Relaxed structures from a DFT study of a free-standing (0001) film of 7 cation layers cut from α (corundum, R-3c) Al2O3; indexed on a 4.8 × 4.8 × 13.0 Å cell, 2×2 cell, bare, doped with 1 Ga for Al per 78 Å² cell

They can include metastable forms, forms that only their symmetry keeps from distorting, and reference structures, such as a clean host or a free molecule. Many lattices were held, and may come from another functional. Learned potentials proposed many of the starting structures, and made any amorphous part.

A film (55 Al, 1 Ga and 84 O atoms), relaxed in r2SCAN+rVV10:
140
Lattice="9.4992 0 0 4.7496 8.2266 0 0 0 27.3" pbc="T T F"
Al 2.383 4.112 6.988
Al 7.133 4.112 6.989
Al 4.758 8.225 6.989
Al 9.508 8.225 6.989
O 1.689 0.039 7.131
O 6.439 0.039 7.131
O 3.883 1.434 7.131
O 8.632 1.434 7.131
O 1.577 2.637 7.131
O 6.327 2.636 7.131
O 4.064 4.152 7.131
O 8.813 4.152 7.131
O 6.258 5.548 7.131
O 11.007 5.548 7.131
O 3.952 6.75 7.131
O 8.702 6.75 7.131
Al 4.758 2.741 8.006
Al 9.508 2.741 8.006
Al 7.133 6.854 8.006
Al 11.882 6.854 8.006
Al 2.383 1.37 8.271
Al 7.133 1.37 8.271
Al 4.758 5.483 8.271
Al 9.508 5.483 8.271
O 5.495 1.461 9.276
O 10.244 1.461 9.276
O 3.28 2.744 9.276
O 8.03 2.744 9.276
O 5.499 4.02 9.276
O 10.248 4.02 9.276
O 7.869 5.574 9.276
O 12.619 5.574 9.276
O 5.655 6.857 9.276
O 10.405 6.857 9.276
O 7.873 8.133 9.276
O 12.623 8.133 9.276
Al 0.008 0 10.159
Al 4.757 -0.001 10.159
Al 2.383 4.113 10.159
Al 7.132 4.113 10.159
Al 4.758 2.741 10.6
Al 9.507 2.742 10.6
Al 7.132 6.855 10.601
Al 11.882 6.855 10.6
O 4.034 1.263 11.454
O 8.784 1.263 11.453
O 1.65 2.855 11.454
O 6.4 2.855 11.454
O 3.839 4.107 11.454
O 8.589 4.108 11.454
O 6.409 5.377 11.454
O 11.159 5.377 11.454
O 4.025 6.968 11.454
O 8.774 6.968 11.454
O 6.214 8.22 11.454
O 10.964 8.22 11.453
Al 2.383 1.37 12.287
Al 7.133 1.371 12.286
Al 4.758 5.484 12.287
Al 9.507 5.484 12.287
Al 4.757 -0.001 12.781
Al 2.383 4.113 12.781
Al 7.133 4.114 12.781
Al 4.759 8.225 12.781
O 3.11 0.112 13.614
O 7.86 0.112 13.611
O 0.931 1.37 13.612
O 5.68 1.371 13.611
O 3.111 2.629 13.612
O 7.86 2.629 13.611
O 5.486 4.226 13.612
O 10.235 4.226 13.612
O 3.306 5.484 13.611
O 8.055 5.485 13.614
O 5.486 6.743 13.614
O 10.234 6.743 13.612
Al 4.759 2.742 14.442
Al 9.509 2.742 14.442
Al 11.884 6.855 14.442
Al 7.135 6.855 14.45
Al 2.385 1.37 14.939
Al 7.135 1.371 14.937
Al 4.761 5.485 14.939
Al 9.509 5.485 14.939
O 4.036 1.476 15.771
O 8.786 1.478 15.769
O 6.216 2.747 15.769
O 10.965 2.748 15.768
O 4.027 3.999 15.768
O 8.776 4.001 15.771
O 6.411 5.593 15.776
O 11.162 5.592 15.768
O 8.59 6.859 15.776
O 13.342 6.861 15.771
O 6.403 8.113 15.776
O 11.152 8.113 15.769
Al 0.011 0.001 16.623
Al 2.386 4.113 16.619
Al 7.134 4.113 16.623
Al 9.51 8.225 16.624
Al 4.76 2.742 17.064
Al 9.51 2.742 17.064
Al 7.135 6.855 17.082
Al 11.885 6.855 17.064
O 0.747 1.281 17.945
O 5.497 1.28 17.944
O 3.125 2.834 17.943
O 7.875 2.835 17.944
O 5.657 4.111 17.945
O 10.407 4.112 17.943
O 3.123 5.393 17.943
O 10.25 6.948 17.945
O 12.782 8.225 17.944
O 7.87 5.394 17.961
O 5.502 6.949 17.961
O 8.032 8.223 17.961
Al 7.134 1.371 18.948
Al 2.385 1.377 18.951
Al 4.754 5.482 18.951
Al 9.515 5.48 18.952
Al 0.001 0.002 19.216
Al 4.766 0.007 19.216
Al 2.385 4.113 19.211
Al 7.138 4.105 19.216
O 6.337 0.106 20.087
O 1.546 0.164 20.124
O 3.884 1.306 20.096
O 8.628 1.313 20.087
O 1.689 2.71 20.088
O 6.437 2.694 20.087
O 3.948 4.212 20.088
O 8.703 4.219 20.096
O 6.224 5.362 20.123
O 11.017 5.417 20.088
O 4.066 6.815 20.095
O 8.883 6.813 20.123
Al 4.759 2.742 20.244
Al 9.509 2.743 20.244
Al 11.884 6.855 20.244
Ga 7.134 6.855 20.312

A film (55 Al, 1 Ga and 84 O atoms), relaxed in r2SCAN+rVV10:
140
Lattice="9.4992 0 0 4.7496 8.2266 0 0 0 27.3" pbc="T T F"
Al 7.118 4.111 7.008
Al 11.867 4.111 7.008
Al 9.492 8.224 7.008
Al 14.242 8.224 7.008
O 3.868 1.433 7.15
O 8.617 1.433 7.15
O 8.798 4.151 7.15
O 6.242 5.546 7.15
O 1.674 0.037 7.15
O 6.423 0.037 7.15
O 1.562 2.635 7.15
O 6.312 2.635 7.15
O 4.049 4.151 7.15
O 10.992 5.546 7.15
O 3.937 6.748 7.15
O 8.687 6.748 7.15
Al 4.743 2.739 8.025
Al 9.492 2.739 8.025
Al 7.118 6.853 8.025
Al 11.867 6.853 8.025
Al 2.368 1.368 8.29
Al 7.118 1.368 8.29
Al 4.743 5.481 8.29
Al 9.492 5.481 8.29
O 5.48 1.458 9.295
O 10.23 1.458 9.295
O 3.266 2.741 9.295
O 8.015 2.741 9.295
O 5.484 4.018 9.295
O 10.234 4.017 9.295
O 7.855 5.572 9.295
O 12.604 5.572 9.295
O 5.641 6.855 9.295
O 10.39 6.855 9.295
O 7.859 8.131 9.295
O 12.609 8.131 9.295
Al 7.118 4.11 10.176
Al 11.868 4.11 10.177
Al 9.493 8.224 10.177
Al 14.243 8.224 10.177
Al 4.743 2.739 10.62
Al 9.493 2.739 10.62
Al 7.118 6.853 10.619
Al 11.868 6.852 10.62
O 4.02 1.261 11.474
O 8.77 1.261 11.473
O 6.385 2.852 11.472
O 11.135 2.852 11.473
O 3.825 4.104 11.473
O 8.575 4.104 11.472
O 6.395 5.374 11.472
O 11.145 5.374 11.473
O 8.76 6.965 11.473
O 13.51 6.965 11.473
O 6.2 8.218 11.473
O 10.949 8.218 11.473
Al 2.369 1.368 12.307
Al 7.118 1.368 12.305
Al 4.744 5.481 12.305
Al 9.493 5.481 12.305
Al 7.118 4.11 12.799
Al 11.868 4.11 12.801
Al 9.493 8.223 12.801
Al 14.242 8.223 12.801
O 3.096 0.11 13.634
O 7.844 0.108 13.632
O 0.916 1.367 13.634
O 5.664 1.368 13.633
O 3.094 2.626 13.634
O 7.844 2.626 13.631
O 5.471 4.223 13.631
O 10.22 4.221 13.633
O 3.29 5.482 13.632
O 8.04 5.48 13.631
O 5.471 6.74 13.633
O 10.221 6.739 13.632
Al 4.741 2.74 14.465
Al 9.492 2.736 14.465
Al 7.121 6.852 14.465
Al 11.868 6.852 14.466
Al 2.369 1.367 14.963
Al 7.116 1.367 14.957
Al 4.744 5.482 14.957
Al 9.494 5.479 14.957
O 4.02 1.476 15.798
O 8.766 1.475 15.787
O 6.2 2.744 15.791
O 10.949 2.744 15.798
O 4.013 4 15.787
O 8.761 3.997 15.791
O 6.395 5.588 15.791
O 11.145 5.588 15.794
O 8.577 6.854 15.787
O 13.325 6.858 15.794
O 6.387 8.11 15.798
O 11.135 8.11 15.794
Al 7.119 4.11 16.644
Al 11.871 4.114 16.647
Al 9.496 8.218 16.646
Al 14.238 8.224 16.646
Al 4.755 2.743 17.087
Al 9.485 2.746 17.088
Al 7.117 6.84 17.088
Al 11.869 6.852 17.094
O 5.476 1.279 17.98
O 10.183 1.271 17.962
O 7.853 2.832 17.967
O 3.129 2.876 17.962
O 5.646 4.113 17.967
O 10.393 4.102 17.98
O 7.86 5.384 17.967
O 12.606 5.399 17.976
O 5.49 6.949 17.98
O 10.242 6.94 17.976
O 8.046 8.182 17.962
O 12.759 8.217 17.976
Ga 2.371 1.368 18.98
Al 7.121 1.37 18.979
Al 4.747 5.48 18.979
Al 9.493 5.481 18.979
Al 7.12 4.11 19.235
Al 11.869 4.123 19.252
Al 9.506 8.218 19.252
Al 14.234 8.216 19.252
O 6.324 0.103 20.123
O 8.62 1.308 20.12
O 6.434 2.703 20.119
O 3.944 4.212 20.12
O 8.682 4.219 20.119
O 6.244 5.408 20.119
O 10.989 5.425 20.123
O 4.047 6.803 20.123
O 8.797 6.81 20.12
O 1.528 0.072 20.185
O 3.914 1.286 20.185
O 1.67 2.746 20.185
Al 4.757 2.744 20.29
Al 9.485 2.747 20.292
Al 7.118 6.84 20.292
Al 11.87 6.852 20.269

A film (55 Al, 1 Ga and 84 O atoms), relaxed in r2SCAN+rVV10:
140
Lattice="9.4992 0 0 4.7496 8.2266 0 0 0 27.3" pbc="T T F"
Al 4.748 0.007 6.994
Al 9.498 0.007 6.994
Al 7.123 4.121 6.994
Al 11.872 4.121 6.994
O 1.679 0.047 7.136
O 6.429 0.047 7.136
O 3.873 1.443 7.136
O 8.623 1.443 7.136
O 1.568 2.645 7.136
O 6.317 2.645 7.136
O 4.054 4.161 7.136
O 8.804 4.16 7.137
O 6.248 5.556 7.136
O 10.997 5.556 7.136
O 3.942 6.758 7.136
O 8.692 6.758 7.136
Al 4.748 2.749 8.011
Al 9.498 2.749 8.012
Al 7.123 6.863 8.011
Al 11.873 6.862 8.011
Al 2.373 1.378 8.276
Al 7.123 1.378 8.276
Al 4.748 5.492 8.276
Al 9.498 5.492 8.276
O 5.485 1.468 9.281
O 10.235 1.468 9.282
O 3.271 2.751 9.282
O 8.02 2.751 9.282
O 5.489 4.027 9.281
O 10.239 4.027 9.282
O 7.86 5.581 9.282
O 12.609 5.581 9.281
O 5.646 6.864 9.281
O 10.395 6.864 9.281
O 7.864 8.14 9.281
O 12.614 8.14 9.282
Al 4.749 0.006 10.163
Al 9.499 0.006 10.164
Al 7.123 4.119 10.164
Al 11.873 4.12 10.164
Al 4.748 2.748 10.606
Al 9.498 2.748 10.606
Al 7.124 6.861 10.606
Al 11.874 6.862 10.606
O 6.204 0.001 11.459
O 4.026 1.269 11.459
O 8.776 1.269 11.459
O 6.39 2.861 11.459
O 11.141 2.861 11.459
O 3.83 4.114 11.46
O 8.579 4.113 11.459
O 6.4 5.383 11.46
O 11.151 5.384 11.46
O 8.767 6.974 11.459
O 13.516 6.973 11.46
O 6.206 8.226 11.459
Al 2.374 1.377 12.291
Al 7.124 1.377 12.291
Al 4.749 5.49 12.292
Al 9.499 5.489 12.291
Al 4.749 0.005 12.785
Al 9.498 0.006 12.787
Al 7.125 4.119 12.787
Al 11.873 4.118 12.787
O 3.103 0.117 13.621
O 7.846 0.113 13.615
O 0.924 1.377 13.616
O 5.669 1.376 13.621
O 3.108 2.634 13.615
O 7.849 2.632 13.616
O 5.478 4.232 13.622
O 10.224 4.234 13.616
O 3.296 5.488 13.622
O 8.043 5.497 13.615
O 5.474 6.749 13.622
O 10.225 6.75 13.621
Al 4.75 2.749 14.454
Al 9.499 2.748 14.457
Al 7.123 6.862 14.454
Al 11.874 6.86 14.454
Al 2.381 1.373 14.941
Al 7.118 1.373 14.941
Al 4.749 5.49 14.945
Al 9.499 5.497 14.941
O 8.775 1.45 15.75
O 4.027 1.482 15.787
O 6.202 2.75 15.783
O 10.985 2.769 15.75
O 4.022 4.008 15.785
O 8.738 4.023 15.75
O 6.397 5.6 15.785
O 11.15 5.602 15.783
O 8.581 6.867 15.787
O 13.329 6.861 15.785
O 6.396 8.117 15.783
O 11.14 8.119 15.787
Al 4.75 0.005 16.64
Al 2.384 4.128 16.632
Al 7.111 4.121 16.632
Al 4.754 8.218 16.632
Al 4.745 2.745 17.083
Ga 9.499 2.746 17.13
Al 7.128 6.857 17.083
Al 11.875 6.865 17.083
O 8.026 0.007 17.968
O 0.773 1.225 17.978
O 5.479 1.285 17.974
O 3.109 2.84 17.967
O 7.795 2.837 17.978
O 5.634 4.117 17.97
O 10.43 4.176 17.978
O 7.863 5.392 17.968
O 12.619 5.408 17.97
O 5.495 6.94 17.97
O 10.244 6.958 17.973
O 8.025 8.222 17.974
Al 2.383 1.369 18.983
Al 7.115 1.371 18.983
Al 4.75 5.488 18.972
Al 9.501 5.498 18.983
Al 4.75 0.004 19.238
Al 7.116 4.116 19.24
Al 11.878 4.125 19.24
Al 4.755 8.223 19.241
O 1.57 0.106 20.132
O 6.319 0.107 20.12
O 3.876 1.31 20.12
O 8.63 1.315 20.107
O 1.675 2.708 20.108
O 6.429 2.706 20.133
O 3.943 4.223 20.119
O 8.695 4.215 20.107
O 6.249 5.421 20.12
O 11 5.425 20.133
O 4.058 6.82 20.12
O 8.805 6.82 20.12
Al 4.748 2.747 20.262
Al 9.5 2.747 20.306
Al 7.124 6.856 20.262
Al 11.877 6.859 20.262

A film (55 Al, 1 Ga and 84 O atoms), relaxed in r2SCAN+rVV10:
140
Lattice="9.4992 0 0 4.7496 8.2266 0 0 0 27.3" pbc="T T F"
Al 2.376 4.109 7.02
Al 7.126 4.109 7.014
Al 4.752 8.222 7.014
Al 9.501 8.222 7.014
O 1.682 0.035 7.16
O 6.432 0.035 7.155
O 3.876 1.43 7.158
O 8.626 1.431 7.155
O 1.571 2.633 7.158
O 6.32 2.633 7.155
O 4.058 4.149 7.158
O 8.807 4.15 7.158
O 6.252 5.545 7.16
O 11 5.545 7.158
O 3.946 6.746 7.158
O 8.695 6.747 7.16
Al 4.752 2.737 8.032
Al 9.5 2.738 8.033
Al 7.126 6.851 8.038
Al 11.876 6.852 8.033
Al 2.376 1.367 8.299
Al 7.126 1.366 8.295
Al 4.751 5.479 8.299
Al 9.501 5.48 8.299
O 5.489 1.457 9.3
O 10.237 1.455 9.305
O 3.274 2.742 9.302
O 8.023 2.739 9.301
O 5.494 4.016 9.305
O 10.243 4.015 9.302
O 7.864 5.571 9.307
O 12.611 5.569 9.302
O 5.649 6.852 9.306
O 10.397 6.854 9.305
O 7.865 8.13 9.306
O 12.616 8.13 9.301
Al 2.377 4.109 10.187
Al 7.13 4.109 10.185
Al 4.75 8.219 10.185
Al 9.499 8.225 10.185
Al 4.753 2.74 10.626
Al 9.503 2.735 10.627
Al 7.126 6.851 10.634
Al 11.873 6.85 10.627
O 4.032 1.264 11.475
O 8.776 1.259 11.483
O 6.394 2.849 11.483
O 11.144 2.85 11.482
O 3.832 4.103 11.482
O 8.585 4.097 11.475
O 6.403 5.373 11.491
O 11.153 5.372 11.482
O 8.767 6.963 11.491
O 13.512 6.964 11.475
O 6.208 8.216 11.491
O 10.958 8.218 11.483
Al 2.382 1.375 12.317
Al 7.126 1.366 12.322
Al 4.741 5.479 12.317
Al 9.506 5.471 12.317
Al 4.77 -0.001 12.805
Al 9.488 0.009 12.805
Al 2.377 4.108 12.817
Al 7.121 4.09 12.806
O 7.846 0.108 13.645
O 3.136 0.165 13.631
O 5.677 1.372 13.645
O 3.106 2.636 13.65
O 7.856 2.618 13.645
O 10.237 4.213 13.649
O 8.082 5.423 13.632
O 3.287 5.475 13.649
O 5.413 6.737 13.632
O 0.926 1.363 13.65
O 5.48 4.224 13.65
O 10.224 6.737 13.65
Ga 7.126 6.851 14.429
Al 4.754 2.738 14.486
Al 9.501 2.735 14.486
Al 11.874 6.851 14.486
Al 2.379 1.38 14.986
Al 7.127 1.366 14.98
Al 4.739 5.474 14.986
Al 9.512 5.471 14.986
O 4.032 1.474 15.815
O 8.777 1.474 15.813
O 6.208 2.741 15.813
O 10.956 2.748 15.815
O 4.015 3.991 15.815
O 8.767 3.993 15.814
O 6.376 5.57 15.845
O 11.158 5.586 15.815
O 8.611 6.841 15.845
O 13.33 6.859 15.814
O 6.393 8.141 15.845
O 11.145 8.11 15.813
Al 2.377 4.109 16.673
Al 7.126 4.102 16.676
Al 9.507 8.224 16.676
Al 14.246 8.225 16.677
Al 4.751 2.737 17.114
Al 9.501 2.739 17.114
Al 7.127 6.85 17.107
Al 11.877 6.85 17.114
O 5.49 1.276 17.995
O 10.234 1.282 18.002
O 3.116 2.829 17.994
O 7.866 2.829 17.995
O 5.646 4.1 18.002
O 10.399 4.108 17.994
O 3.115 5.388 17.994
O 7.862 5.387 18
O 5.492 6.946 18
O 10.249 6.944 18.002
O 8.026 8.219 18
O 12.773 8.221 17.995
Al 2.377 1.366 19.002
Al 7.127 1.366 19.004
Al 4.752 5.48 19.002
Al 9.501 5.48 19.002
Al 2.377 4.109 19.266
Al 7.127 4.109 19.269
Al 4.752 8.222 19.269
Al 9.501 8.222 19.269
O 1.571 0.101 20.144
O 6.32 0.101 20.144
O 3.878 1.304 20.142
O 8.625 1.301 20.144
O 1.684 2.698 20.142
O 6.434 2.697 20.144
O 3.945 4.214 20.142
O 8.697 4.211 20.142
O 6.251 5.415 20.144
O 11.001 5.415 20.142
O 4.055 6.811 20.142
O 8.808 6.81 20.144
Al 4.753 2.74 20.286
Al 9.503 2.736 20.286
Al 7.127 6.851 20.281
Al 11.874 6.851 20.286
